| Compound | Symmetry | Theory | Weiss temperature [K] |
|---|---|---|---|
| Co₃Te₄ | #12 | r²SCAN | 5.7 |